Computed values

Crystal, Case, Theory, Remark, Result
m-zirconium oxide, "substitutional Cl on the O site, charge-state-specific ground-state geometry", DFT-HSE06, not checked against measurements, "V_rel (q = -1, E_F = VBM) 7.1 Å^3; relaxation volume (charge state -1, electron reservoir at the CBM) 7.7 Å^3; sensitivity of the defect formation energy to biaxial tensile strain in the (001) plane, charge state -1, electron chemical potential at the VBM -305 meV/%; strain sensitivity of the charged-state formation energy at the VBM, q = -1, uniaxial tensile stress along [100], signed per unit tensile strain -62 meV/%"
face-centered cubic metallic rhodium, substitutional Ag atom, RPBE, the same calculation in PBEsol missed its lab check, "relaxation volume ΔV_rel 3.6 Å^3; biaxial strain coefficient of the formation energy, (111) plane, tensile strain positive -79 meV/%; slope of defect formation energy vs. axial tensile strain, uniaxial stress in the [100] direction -21 meV/%"
cubic diamond (carbon), "substitutional Os atom, charge-state-specific ground-state geometry", DD-r2SCAN, -, "V_rel (q = -1, E_F = VBM) 14.5 Å^3; relaxation volume (charge state -1, electron reservoir at the CBM) 13.6 Å^3; sensitivity of the defect formation energy to biaxial tensile strain in the (001) plane, charge state -1, electron chemical potential at the VBM -756 meV/%; strain derivative of the defect formation energy for uniaxial stress along [110] (tensile strain positive), charge state -1, E_F at the VBM, minimum over defect orientations -395 meV/%; upper limit over orientations of the formation energy vs. tensile strain slope, uniaxial stress along [110], charge -1, Fermi energy at the valence band edge -354 meV/%"
low quartz (silicon dioxide), "substitutional P on the Si site adjacent to a vacant O site, charge-state-specific ground-state geometry", DD-r2SCAN, depends on the cell's size; not checked against measurements, "V_rel (q = -1, E_F = VBM) -3.9 Å^3; relaxation volume (charge state -1, electron reservoir at the CBM) -24.6 Å^3; sensitivity of the defect formation energy to biaxial tensile strain in the (001) plane, charge state -1, electron chemical potential at the VBM -68 meV/%; strain derivative of the defect formation energy for uniaxial stress along [100] (tensile strain positive), charge state -1, E_F at the VBM, minimum over defect orientations -68 meV/%; upper limit over orientations of the formation energy vs. tensile strain slope, uniaxial stress along [100], charge -1, Fermi energy at the valence band edge 10 meV/%"